SCAN predicts that In₂Al₅P₃As₄ [R3m, #160] (P = 3 GPa) has a hole mass (harmonic mean over directions) of 0.281 m_e.